Simulation summary

Crystal	Space group	System	Method	Remark	Result
K₂Li₂SnSe₄	No. 12	-	hybrid DFT (HSE06)	-	density ρ 3.902 g/cm^3; average nearest-neighbor distance 2.695 angstrom; lattice constant a 15.00 angstrom; b-axis length 4.098 angstrom; lattice parameter c 7.823 angstrom; conventional-cell β 111.2 °
CaAg₄Zn₂	No. 139	-	MACE-MPA-0 (machine-learned potential)	-	cell volume per atom 19.1 Å³ per atom
KTlS2	P-6m2	-	DFT (PBEsol)	-	total (electronic + ionic) dielectric constant 11.2
Zn₃MoN₄	No. 121	-	PET-OMat-S (machine-learned potential)	-	Hill shear modulus 61.74 GPa; VRH Young's modulus 160.8 GPa; C11 191.7 GPa; C12 106.3 GPa; C13 109.6 GPa; C33 187.3 GPa
Ti2In	Cmcm	-	hybrid DFT (HSE06)	-	DOS within ~0.2 eV of EF 0.508 states/eV per atom
Li₇O₂I₃	No. 139	-	DFT (PBEsol)	doubtful	optical birefringence (extraordinary minus ordinary) -0.008
InGaAlSb₃	No. 156	-	N12	-	cell volume per atom 30.6 Å³ per atom
AgCdSeF	No. 129	lattice parameters set to AgPbSeF values	hybrid DFT (HSE06)	-	computed energy gap 0.00 eV
TaAuNi₂	No. 139	-	MACE-MPA-0 (machine-learned potential)	-	C44 137.3 GPa; VRH Poisson's ratio 0.326; polycrystalline P-wave velocity 4.843 km/s; speed of sound (shear waves, polycrystal) 2.460 km/s; elastic Debye temperature θD 338.4 K
CaZn3O4	Amm2	-	rigid-ion Morse (force field)	without LO-TO splitting	highest optical phonon frequency at Γ 714 cm^-1
NaLaHfO₄	No. 129	-	DFT (PBEsol)	-	cell volume per atom 14.7 Å³ per atom
CdSnGe₂As₄	No. 82	-	hybrid DFT (HSE06)	-	ΔEf 0.05 eV/atom